DFT results

Formula, Space group, Case, Functional, Remark, Result
one Se atom on free-standing monolayer 1H-WS2 with one S vacancy in the upper face, -, where it lands from above, r2SCAN+rVV10, -, harmonic wavenumber ν̃ of the highest-frequency guest mode (rigid membrane) 231 cm⁻¹; 2nd highest harmonic vibrational frequency of the guest (sheet fixed) 199 cm⁻¹; 3rd highest guest harmonic frequency in the rigid-membrane approximation 195 cm⁻¹
alpha-Ga2O3, R-3c, "In on Ga's site, neutral, 1e20 defects/cm³, 300 K, relaxation-time approximation", HSE06 (partly with r2SCAN force constants) + T-matrix and Boltzmann transport, the same calculation in r2SCAN missed its lab check, frequency up to which the spectral thermal conductivity integrates to 50% of κ_lat 2.5 THz; phonon mean free path at 50% cumulative thermal conductivity 56 nm
splitting of surface-bound MoOBr3 into surface-bound MoBr3 and one oxygen adatom on the molybdenum/silicon-terminated (110) face of tetragonal MoSi2, -, -, optB88-vdW//rev-vdW-DF2, "the same calculation in rev-vdW-DF2 missed its lab check; no saddle, as the path falls straight to the products", ΔE_max of the proposed path vs. adsorbed reactant 0.75 eV
Si0.5Ge0.5(100)-(2×1) with one H per dimer atom, -, "etch step H2O2(g) → H2O (near the surface, with no covalent bond to it) + O (on its neighbour Si and a further Si), with the surface's Si-Si parted (the first reaction of H2O2 near the Ge-Si back bond of (*Si)2(*SiH)GeH), at a site where one Si atom starts bonded to Si at 2.35, Ge at 2.38, Ge at 2.40, Ge at 2.41 Å, 1.22 nm² cell", HSE06-D3(BJ)//r2SCAN+rVV10 with a ωB97M-V cluster correction, not checked against measurements; one random arrangement of the alloy, adsorption energy of the unreacted molecule (negative = exothermic) -0.26 eV; reaction energy with the separated reactants as the zero of energy -5.20 eV
perovskite SrTiO3 with 1 La for Sr and 1 Al for Ti in 4 formula units, -, "lowest arrangement found, (110) film clamped to the lattice of SrRuO3, space group P1", r2SCAN+rVV10, not checked against measurements; for one orientation of the dopants; its symmetry isn't settled, ECN of La 11.0; largest deviation of La from its ideal lattice site 0.09 Å; average distance from Ti to its bonded neighbors 1.956 Å; shortest nearest-neighbour bond length at Ti sites 1.928 Å; ECN of Ti 6; largest deviation of Ti from its ideal lattice site 0.03 Å
"substrate-free Hf0.5Zr0.5O2 film 8 cation layers thick, cut parallel to the (011) plane of the monoclinic P21/c crystal", -, "Hf and Zr in alternate planes, with 1 × (O replaced by NH) on each face per 38 Å² cell", r2SCAN+rVV10, not checked against measurements, surface stress along the 5.11 Å cell edge (tensile positive) -0.95 N/m; surface stress component perpendicular to the 5.11 Å axis (positive in tension) 2.43 N/m; magnitude of the surface stress f_xy (x along the 5.11 Å cell edge) 0.79 N/m
clean (0001) surface of ruthenium, -, "reaction [C6H17N2Si]* + RuCpEt(CO)2 → [C6H17N2Si]Ru(C5H5)Et(CO)* + CO (RuCpEt(CO)2 = dicarbonyl(cyclopentadienyl)(ethyl)ruthenium) at a full inhibitor layer of bis(dimethylamino)dimethylsilane (bound by SiMe2(NMe2)2 → SiC6H17N2* + ½ H2; 1.9 per nm²), 1.57 nm² cell, gas at 10 Pa", transition-state theory on rev-vdW-DF2//r2SCAN+rVV10, not checked against measurements; an unconfirmed saddle; with estimated vibrations, "log10 of net reaction events per site per second at 150 °C, disregarding competing reactions -24.5; log10 of net reaction events per site per second at 250 °C, disregarding competing reactions -20.4; log10 of net reaction events per site per second at 350 °C, disregarding competing reactions -17.6"
IGZO, P2/m, "Al(Ga)–O(i) complex, Ga and Zn ordered in rows, charge +2, C1 symmetry, local vibrational mode: the 2nd highest of 5", RPBE at r2SCAN's lattice, "its lab check passed, but had no case like this", harmonic wavenumber 783 cm⁻¹
gas-phase reaction [Ga(NH2)3]2 → 2 Ga(NH2)3, -, -, PBE0-D3(BJ), not checked against measurements, ΔH_diss(298 K) 159.7 kJ mol⁻¹; molar reaction entropy Δ_rS_m at 298 K and 1 bar 168 J/(mol K)
clean (111) surface of copper, -, "reaction [C6H6N]* + HfCp2Cl2 → Cl* + [C6H6N]Hf(C5H5)2Cl (HfCp2Cl2 = dichlorobis(cyclopentadienyl)hafnium) at a full inhibitor layer of aniline (bound by aniline → C6H6N* + ½ H2; 5.4 per nm²), less one molecule per cell,, 1.48 nm² cell", r2SCAN+rVV10, "not checked against measurements; a surface atom is drawn up, over an unknown barrier; an inhibitor lifts off the surface, over an unknown barrier; an unconfirmed saddle", apparent barrier (transition state vs. separated reactants) 1.75 eV; transition-state energy relative to the adsorbed state 2.40 eV
non-crystalline In–Ga–Zn oxide with [In]:[Ga]:[Zn] = 4:2:3, -, "In atom (bonded to 5 O at 2.09 to 2.56 Å), defect-free, quenched sample 2", r2SCAN with semicore states, "such values missed their lab check, which had only other elements; a learned potential made the glass; the sign means little, as η is near 1", nuclear quadrupole interaction constant C_Q(¹¹⁵In) 188 MHz
"dissociative attachment (e + Ga(NCO) → NCO⁻ + Ga, gas phase)", -, -, ωB97M-V//ωB97X-D3(BJ), not checked against measurements, thermochemical threshold at 0 K 1.11 eV
gas-phase oxidative addition Pt(acac)2 + SiH4 → PtH(SiH3)(acac)2, -, acac: acetylacetonate, PBE0-D3(BJ)//ωB97X-D3(BJ), the same calculation in ωB97M-V missed its lab check on transition metals' reaction enthalpies, ΔH_rxn at 298 K -38.6 kJ mol⁻¹
NaCl-type GaN with 12.5% Mg and 12.5% Hf substitution on the cation sublattice, -, "stress-free, one quasi-random Ga36Mg6Hf6N48 cell", GGA-PBEsol, not checked against measurements, a lattice parameter 4.288 Å
CH3 adsorbed on Rh(211), -, 1.07 nm² cell, optB88-vdW//rev-vdW-DF2, at best metastable in rev-vdW-DF2, "E_ads per adsorbate at 11.2 nm⁻² (average, negative = bound) -1.63 eV"
CH2OH(a) → HCHO(a) + H(a) on the (110) face of CsCl-prototype RuSi terminated by both Ru and Si, -, -, harmonic transition-state theory on RPBE//rev-vdW-DF2, -, log10 of the forward rate constant in s⁻¹ at 200 °C 7.0; log10 of the forward rate constant in s⁻¹ at 300 °C 8.0; log10 of the forward rate constant in s⁻¹ at 400 °C 8.7; log10 of the backward rate constant in site⁻¹ s⁻¹ at 300 °C and unit coverages 5.2
Si(100)-(2×1):Cl with one Cl on each dimer atom, -, "etch step (*Si)GeCl3 + HCl(g) → *SiH + GeCl4(g) (HCl breaking the last Ge-Si back bond; once the site has reacted with 2 Cl2; Ge in place of the reacting Si atom), 1.18 nm² cell", HSE06-D3(BJ)//r2SCAN+rVV10, r2SCAN+rVV10 missed its lab check on barriers; includes the strain of a crowded layer, "forward activation barrier from an intermediate state 0.71 eV; energy of the transition state relative to the isolated reactants 0.26 eV; E_a,rev (from the adsorbed products) 2.63 eV"
t-Hf0.5Zr0.5O2:Ba (P42/nmc) with 6.25% Ba on the cation sublattice and 3.12% charge-compensating V_O on the O sublattice, -, "clamped to the polar phase's (001) plane at -2% biaxial strain, in its own lowest orientation, one quasi-random Hf15Zr15Ba2O62 cell", r2SCAN+rVV10, "the tetragonal cell is distorted, and is tetragonal only on average", average Born effective charge of Ba 2.85 e; average Born effective charge of Hf 5.22 e; average Born effective charge of Zr 5.33 e; average Born effective charge of O -2.64 e
MoO2F2 + Zn(C2H5)2 → MoO2(C2H5)F + Zn(C2H5)F (gas-phase ligand exchange), -, -, PBE0-D3(BJ)//ωB97X-D3(BJ), not checked against measurements, ΔH_rxn at 298 K -3.4 kJ mol⁻¹
gas-phase reaction SiI3OCH3 → SiIOCH3 + I2, -, -, CCSD(T)//PBE0-D3(BJ), not checked against measurements, enthalpy of reaction at 298 K 279.0 kJ mol⁻¹
H-covered Ge(001)-2×1, -, "reaction Ge2H6(g) + H* → GeH3* + GeH4(g) (exchange with a surface group; the molecule's Ge atom gives one of its own H atoms to the leaving group, and takes the surface's) at a surface Ge atom, 2.56 nm² cell", transition-state theory on r2SCAN+rVV10, not checked against measurements, "log10 of the number of barrier crossings per second per free site from the gas at 1 Torr, 300 °C -8.1; log10 of the number of barrier crossings per second per free site from the gas at 1 Torr, 400 °C -6.4; log10 of the number of barrier crossings per second per free site from the gas at 1 Torr, 500 °C -5.1; log₁₀ of the first-order rate constant for reaction from the adsorbed state, in s⁻¹, at 300 °C 0.0; log₁₀ of the first-order rate constant for reaction from the adsorbed state, in s⁻¹, at 400 °C 2.0; log₁₀ of the first-order rate constant for reaction from the adsorbed state, in s⁻¹, at 500 °C 3.6"
the gas-phase ion-pair formation e⁻ + Mn(OH)(CO)3 → Mn(CO)3⁺ + OH⁻ + e⁻, -, -, B2GP-PLYP-D3(BJ)//ωB97X-D3(BJ), not checked against measurements, thermochemical threshold at 0 K 9.91 eV
the reactant complex of the gas-phase abstraction WH2Cp2 + Cl → WHCp2 + HCl, -, doublet, PBE0-D3(BJ)//ωB97X-D3(BJ), not checked against measurements; strong spin-orbit coupling is left out, ΔH_298 with respect to the isolated reactants -160.8 kJ mol⁻¹
"amorphous Si2N2O with 1.7 NH2, 3.4 OH and 3.4 NH per nm²", -, "reaction PH3 → PH2* + H* (with the H going to the surface's N or O, opening one of the surface's Si-N bonds), 1.18 nm² cell", r2SCAN+rVV10, one patch of a glass that a learned potential made; the slab has a lower form, Bader charge on the reacting Si atom in the transition state 3.23 e; Bader charge on the reacting N atom in the transition state -1.70 e; Bader charge on the reacting P atom in the transition state 0.44 e; Bader charge on the reacting H atom in the transition state 0.44 e
HMe-amd adsorbed on Al/Sc-terminated Al3Sc(111), -, "HMe-amd: N,N'-dimethylacetamidine", optB88-vdW//rev-vdW-DF2, the same calculation in rev-vdW-DF2 missed its lab check on binding energies, harmonic Gibbs free energy of adsorption at 10 Pa and 200 °C -0.28 eV; harmonic Gibbs free energy of adsorption at 10 Pa and 300 °C 0.03 eV; harmonic Gibbs free energy of adsorption at 10 Pa and 400 °C 0.34 eV
bixbyite In2O3, Ia-3, "N on O's site next to Zn on In's site, charge +1, C1 symmetry, local vibrational mode: the only one, mainly a stretch of O-N", r²SCAN, "its lab check passed, but had no case like this", harmonic wavenumber 994 cm⁻¹; harmonic LVM frequency (defect nitrogen as ¹⁵N instead of ¹⁴N) 976 cm⁻¹; harmonic frequency ω with an O atom 1.39 Å away from the defect's N labeled as ¹⁸O instead of ¹⁶O 970 cm⁻¹
adsorbate layer of CH3O on Al3Ta(110) with Al termination, -, 1.4 nm² cell, rev-vdW-DF2, not checked against measurements; the surface itself rearranges; lies above a mixture of thinner and denser layers in rev-vdW-DF2, "ΔE_f per adsorbate at θ = 12.2 nm⁻² (ref. CH4(g), H2O(g), H2(g)) 0.10 eV"
gas-phase dissociative electron attachment e⁻ + BH(OMe) → B(OMe) + H⁻, -, -, B2GP-PLYP-D3(BJ)//ωB97X-D3(BJ), not checked against measurements, thermochemical threshold at 0 K 1.88 eV
bare α-Al2O3(0001), -, "C atom (bonded to 2 C and N) of intact adsorbed aniline, coverage 0.73 per nm²", r2SCAN+rVV10, -, bond distance R(C–C) 1.39 Å; internuclear distance of the carbon-nitrogen bond 1.44 Å; vertical distance above the highest heavy atom of the adsorbate-free surface 2.5 Å
gas-phase reaction GaH2Ph → GaH + C6H6, -, -, PBE0-D3(BJ), not checked against measurements, enthalpy of reaction at 298 K 63.8 kJ mol⁻¹; molar reaction entropy Δ_rS_m at 298 K and 1 bar 121 J/(mol K)
nickel monosilicide, Pnma, "iron diffusion by exchange with a vacancy, on Ni's site, paired with a vacancy of Ni, axes b < a < c", optB86b-vdW on r2SCAN geometries, the same calculation in r2SCAN missed its lab check; an upper bound, extrinsic diffusion activation energy (fixed vacancy concentration) 2.61 eV
decomposition AlH2F* → AlH2* + F* over Al-terminated γ-TiAl(110), -, -, rev-vdW-DF2, this method puts whole depositions too far uphill; a bond is so stretched that an adsorbate may be little more than its pieces, Δ_rE for separately adsorbed species 0.48 eV